HSE06+SOC run on gallium arsenide/Al₀.₉₃₇₅Ga₀.₀₆₂₅As₀.₈₇₅Sb₀.₁₂₅ heterojunction, (001) orientation, at the in-plane lattice constant of GaAs finished: conduction band step from GaAs to Al₀.₉₃₇₅Ga₀.₀₆₂₅As₀.₈₇₅Sb₀.₁₂₅ = 0.0562 eV, calculated energy gap of GaAs = 1.30 eV, calculated energy gap of Al₀.₉₃₇₅Ga₀.₀₆₂₅As₀.₈₇₅Sb₀.₁₂₅ = 1.59 eV
HSE06+SOC run on In0.0625Al0.125Ga0.8125N/Al0.375Ga0.625N on GaN(10−10) finished: conduction band step from In₀.₀₆₂₅Al₀.₁₂₅Ga₀.₈₁₂₅N to Al₀.₃₇₅Ga₀.₆₂₅N = 0.396 eV, calculated energy gap of In₀.₀₆₂₅Al₀.₁₂₅Ga₀.₈₁₂₅N = 3.19 eV, calculated energy gap of Al₀.₃₇₅Ga₀.₆₂₅N = 3.82 eV
HSE06+SOC run on AlAs₁₋ₓSbₓ (x = 0.75)/InAs₁₋ₓSbₓ (x = 0.3125) heterojunction, (001) orientation, at the in-plane lattice constant of AlSb (remark: a layer has next to no gap) finished: conduction band step from AlAs₀.₂₅Sb₀.₇₅ to InAs₀.₆₈₇₅Sb₀.₃₁₂₅ = -1.11 eV, valence band step from InAs₀.₆₈₇₅Sb₀.₃₁₂₅ to AlAs₀.₂₅Sb₀.₇₅ = -0.181 eV, calculated energy gap of AlAs₀.₂₅Sb₀.₇₅ = 1.30 eV
HSE06+SOC run on gallium arsenide/aluminum arsenide heterojunction, (001) orientation, at the in-plane lattice constant of GaAs₀.₈₁₂₅P₀.₁₈₇₅ finished: conduction band step from GaAs to AlAs = -0.0341 eV, valence band step from AlAs to GaAs = 0.596 eV, calculated energy gap of GaAs = 1.35 eV, calculated energy gap of AlAs = 1.91 eV [expt.: the interface of GaAs with AlAs: conduction band offset = 0.29 eV (AlAs's edge is the higher, 300 K), valence band offset = 0.5 eV (GaAs's edge is the higher)]
HSE06+SOC run on Si0.125Ge0.84375Sn0.03125/Ge on Ge(001) finished: conduction band step from Si₀.₁₂₅Ge₀.₈₄₃₇₅Sn₀.₀₃₁₂₅ to Ge = -0.0170 eV, valence band step from Ge to Si₀.₁₂₅Ge₀.₈₄₃₇₅Sn₀.₀₃₁₂₅ = -0.0506 eV, calculated energy gap of Si₀.₁₂₅Ge₀.₈₄₃₇₅Sn₀.₀₃₁₂₅ = 0.783 eV, calculated energy gap of Ge = 0.716 eV
HSE06+SOC run on In₀.₀₆₂₅Al₀.₁₂₅Ga₀.₈₁₂₅As/In₀.₇₅Ga₀.₂₅As₀.₃₁₂₅P₀.₆₈₇₅ heterojunction, (001) orientation, at the in-plane lattice constant of GaAs finished: conduction band step from In₀.₀₆₂₅Al₀.₁₂₅Ga₀.₈₁₂₅As to In₀.₇₅Ga₀.₂₅As₀.₃₁₂₅P₀.₆₈₇₅ = -0.235 eV, valence band step from In₀.₇₅Ga₀.₂₅As₀.₃₁₂₅P₀.₆₈₇₅ to In₀.₀₆₂₅Al₀.₁₂₅Ga₀.₈₁₂₅As = 0.0928 eV, calculated energy gap of In₀.₀₆₂₅Al₀.₁₂₅Ga₀.₈₁₂₅As = 1.36 eV, calculated energy gap of In₀.₇₅Ga₀.₂₅As₀.₃₁₂₅P₀.₆₈₇₅ = 1.22 eV
HSE06+SOC run on GaSb/In0.5Al0.4375Ga0.0625As on InAs(001) finished: conduction band step from GaSb to In₀.₅Al₀.₄₃₇₅Ga₀.₀₆₂₅As = -0.398 eV, valence band step from In₀.₅Al₀.₄₃₇₅Ga₀.₀₆₂₅As to GaSb = 0.691 eV, calculated energy gap of GaSb = 0.610 eV, calculated energy gap of In₀.₅Al₀.₄₃₇₅Ga₀.₀₆₂₅As = 0.902 eV
HSE06+SOC run on indium antimonide/InₓGa₁₋ₓSb (x = 0.8125) heterojunction, (110) orientation, at the in-plane lattice constant of InAs₀.₀₆₂₅Sb₀.₉₃₇₅ (remark: a layer has next to no gap) finished: conduction band step from InSb to In₀.₈₁₂₅Ga₀.₁₈₇₅Sb = -0.110 eV, valence band step from In₀.₈₁₂₅Ga₀.₁₈₇₅Sb to InSb = -0.00213 eV, calculated energy gap of InSb = 0.0969 eV, calculated energy gap of In₀.₈₁₂₅Ga₀.₁₈₇₅Sb = -0.0150 eV
HSE06+SOC run on gallium arsenide/In₀.₁₂₅Al₀.₅Ga₀.₃₇₅As heterojunction, (001) orientation, at the in-plane lattice constant of GaAs finished: conduction band step from GaAs to In₀.₁₂₅Al₀.₅Ga₀.₃₇₅As = 0.311 eV, valence band step from In₀.₁₂₅Al₀.₅Ga₀.₃₇₅As to GaAs = 0.238 eV, calculated energy gap of GaAs = 1.30 eV, calculated energy gap of In₀.₁₂₅Al₀.₅Ga₀.₃₇₅As = 1.85 eV
HSE06+SOC run on germanium/CdₓMg₁₋ₓS (x = 0.625) heterojunction, (110) orientation, at the in-plane lattice constant of ZnSe₀.₇₅Te₀.₂₅ (remark: this method failed a lab check: barrier for electrons) finished: conduction band step from Ge to Cd₀.₆₂₅Mg₀.₃₇₅S = 0.0971 eV
HSE06+SOC run on AlAs₁₋ₓSbₓ (x = 0.125)/AlAs₁₋ₓSbₓ (x = 0.0625) heterojunction, (001) orientation, at the in-plane lattice constant of GaAs finished: conduction band step from AlAs₀.₈₇₅Sb₀.₁₂₅ to AlAs₀.₉₃₇₅Sb₀.₀₆₂₅ = 0.0232 eV, valence band step from AlAs₀.₉₃₇₅Sb₀.₀₆₂₅ to AlAs₀.₈₇₅Sb₀.₁₂₅ = 0.131 eV, calculated energy gap of AlAs₀.₈₇₅Sb₀.₁₂₅ = 1.62 eV, calculated energy gap of AlAs₀.₉₃₇₅Sb₀.₀₆₂₅ = 1.78 eV
HSE06+SOC run on ZnSe₁₋ₓTeₓ (x = 0.125)/zinc selenide heterojunction, (001) orientation, at the in-plane lattice constant of ZnSe finished: conduction band step from ZnSe₀.₈₇₅Te₀.₁₂₅ to ZnSe = -0.0229 eV, valence band step from ZnSe to ZnSe₀.₈₇₅Te₀.₁₂₅ = 0.275 eV, calculated energy gap of ZnSe₀.₈₇₅Te₀.₁₂₅ = 2.07 eV, calculated energy gap of ZnSe = 2.32 eV